Simulation summary

Q: What does r2SCAN+rVV10 give for a substitutional lead impurity at the tin site in SnTe (No. 62) (site fraction 1/16)?
A: The lattice constant a is 12.25 Å, the lattice constant b is 4.423 Å, the lattice constant c is 4.779 Å, the mean distance from the doped site to its 3 nearest neighbours is 3.069 Å and the change in volume per atom is 0.325 %.

Task: estimate the PBEsol result for Au substituting for Ni (site 2 of 2) in Pt2Ni3Cu5 (P-6m2) (11.1% Au).
Answer: lattice constant a 2.606 Å, lattice constant c 20.85 Å, mean distance from the doped site to its 12 nearest neighbours 2.603 Å and change in volume per atom 1.721 %

Q: What does GAM give for Rb2CdZn2O4 (No. 12)?
A: The electron effective mass is 0.31 m_e.

Q: What does r2SCAN+D3(BJ) give for a neutral fluorine vacancy defect (2-fold site) in Rb2NaNbOF5 (No. 107) (simulation box of 30 atoms) (remark: doubtful: the average over energy may be far from the value at the Fermi level itself, and can even change the other way)?
A: The density of states within about 0.4 eV of the Fermi level is 0.303 states/eV per atom.

Q: What does r2SCAN+SOC give for the (110) surface of Y2CuGa (P4/mmm) (7.3 Å film)?
A: The density of states within about 0.2 eV of the Fermi level is 0.678 states/eV per atom.

Task: estimate the rev-vdW-DF2 result for IrCu2Al3 (No. 123).
Answer: density of states within about 0.4 eV of the Fermi level 0.320 states/eV per atom

Task: estimate the r2SCAN result for NiZrF6 (No. 148).
Answer: largest spin moment on one atom 1.782 μB

Task: estimate the r2SCAN result for the (001) surface of Y3Sc2 (C2/c) (8.3 Å film).
Answer: density of states within about 0.2 eV of the Fermi level 1.917 states/eV per atom

Q: What does AM05 give for Se substituting for O (next to 1 Ge) in Bi2Ge3O9 (P63/m) (1 in 18)?
A: The computed widest gap near the Fermi level is 2.703 eV and the computed gap between filled and empty levels is 2.703 eV.

Task: estimate the PBEsol result for TiMn2O6 (P-31m) (remark: not the ground state).
Answer: volume 9.4 Å³/atom

Task: estimate the MS2 result for CuZnO2 (No. 156) (remark: doubtful: it includes the strain energy of another functional's geometry).
Answer: formation energy -0.91 eV/atom

Q: What does r2SCAN give for a substitutional calcium impurity at the magnesium site (12-fold site) in SrMg6Zn4 (No. 187) (site fraction 1/18)?
A: The substitution energy is 0.10 eV.

Task: estimate the r2SCAN result for a neutral manganese-on-iron antisite defect in Mn2FeTaO6 (No. 146) (40-atom supercell, elemental reference states).
Answer: formation energy -0.67 eV

Q: What does BLYP give for a substitutional iron impurity at the titanium site in Ti2Rh (No. 139) (site fraction 1/18)?
A: The density of states within about 0.4 eV of the Fermi level is 0.790 states/eV per atom, the spin polarisation near the Fermi level is 7.52 %, the net spin moment of the cell is 2.776 μB and the largest spin moment on one atom is 2.438 μB.

Task: estimate the r2SCAN+rVV10 result for a substitutional lead impurity at the tin site in Ag2FeSnSe4 (No. 31) (site fraction 1/4) (remark: doubtful: it includes the strain energy of another functional's geometry).
Answer: substitution energy 0.46 eV

Task: estimate the PBEsol result for a neutral La vacancy (8-fold site) in La3YGa4 (P4/mmm) (32-atom cell, from the pure elements).
Answer: formation energy 2.09 eV

Task: estimate the r2SCAN result for neutral interstitial cesium in CsScHgF6 (No. 149) (simulation box of 27 atoms) (remark: doubtful).
Answer: net spin moment of the cell 1 μB and largest spin moment on one atom 0.214 μB

Task: estimate the HSE06 result for a (010)-oriented double perovskite Sr2YTaO6 surface (8.8 Å thin film).
Answer: ionization potential 6.49 eV

Task: estimate the r2SCAN result for neutral hydrogen in an interstitial position in Zr4C2NO (No. 166) (32-atom supercell, elemental reference states).
Answer: formation energy 0.59 eV

As measured, UOTe (P4/nmm) has an ordered moment of 2 μB (PbFCl type, for U).
Task: estimate the PBEsol+SOC result for UOTe (P4/nmm) (remark: doubtful).
Answer: density of states within about 0.4 eV of the Fermi level 1.665 states/eV per atom, largest spin moment on one atom 1.470 μB and largest orbital moment on one atom, in size 1.498 μB

Q: What does vdW-DF2 give for a 2D form of ScInS3 (No. 11) (1 ML)?
A: The computed band gap is 1.88 eV.

Task: estimate the PBEsol+DMFT result for a substitutional sulfur impurity at the nickel site (site 1 of 2) in CaNi4O8 (No. 166) (site fraction 1/8).
Answer: largest lasting moment of a d shell in the paramagnet 1.771 μB and largest instantaneous moment of a d shell 1.838 μB

Q: What does r2SCAN+rVV10 give for the (110) surface of Mo4Cr (I4/m) (4.9 Å film)?
A: The density of states within about 0.2 eV of the Fermi level is 0.931 states/eV per atom.

Task: estimate the r2SCAN result for a neutral Sr interstitial in Sr2Cu6As5 (I4/mmm) (26-atom cell).
Answer: density of states within about 0.4 eV of the Fermi level 0.200 states/eV per atom

Q: What does PBEsol give for the (010) surface of ZrIr6Al5 (Cmmm) (18.8 Å film)?
A: The work function is 5.07 eV.

Task: estimate the rev-vdW-DF2 result for a (010)-oriented Al2Te3 surface (No. 9) (6.3 Å thin film).
Answer: ionization potential 5.35 eV

Task: estimate the r2SCAN result for Sn substituting for Ge in BaAl2Ge2 (I4/mmm) (1 in 10).
Answer: density of states within about 0.4 eV of the Fermi level 0.208 states/eV per atom

Q: What does r2SCAN give for TiAuIn2 (P4/mmm)?
A: The density of states within about 0.4 eV of the Fermi level is 0.523 states/eV per atom.

Q: What does PBEsol give for a neutral tantalum-on-gallium antisite defect in TaRuCoGa (No. 216) (simulation box of 32 atoms)?
A: The density of states within about 0.4 eV of the Fermi level is 0.636 states/eV per atom, the spin polarisation near the Fermi level is 24.94 %, the net spin moment of the cell is 9.291 μB and the largest spin moment on one atom is 1.031 μB.

Task: estimate the r2SCAN result for Mg19Sn2In3 (No. 1) (middle one of the dopant pairs).
Answer: density of states within about 0.4 eV of the Fermi level 0.407 states/eV per atom

Task: estimate the PBEsol result for a substitutional chromium impurity at the selenium site in EuSeO3Cl (No. 62) (site fraction 1/4).
Answer: density of states within about 0.4 eV of the Fermi level 1.396 states/eV per atom, spin polarisation near the Fermi level 98.87 %, net spin moment of the cell 26 μB and largest spin moment on one atom 6.292 μB

When CaTiO3 (Pnma) is measured, the formation enthalpy is -397.4 kcal/mol.
Q: What does BEEF-vdW give for orthorhombic CaTiO3 (No. 62)?
A: The formation energy is -3.22 eV/atom.